Simulation summary

[r2SCAN with spin-orbit coupling] In3AlP4 (I-42m): energy separation between the valence-band maximum and the split-off band in r2SCAN = 0.090 eV, VB-edge spin splitting Δv from r2SCAN = 0.000 meV, r²SCAN linear spin-splitting constant α_VBM = 0.01 eV Å, Rashba character of the spin texture around the valence band maximum in r²SCAN = 0.00 %, CBM spin splitting (r2SCAN) = 0.000 meV
[r2SCAN with spin-orbit coupling] MgHg2Te3 (Imm2): energy separation between the valence-band maximum and the split-off band in r2SCAN = 0.759 eV, VB-edge spin splitting Δv from r2SCAN = 0.000 meV, r²SCAN linear spin-splitting constant α_VBM = 0.05 eV Å, Rashba character of the spin texture around the valence band maximum in r²SCAN = 0.00 %, CBM spin splitting (r2SCAN) = 0.000 meV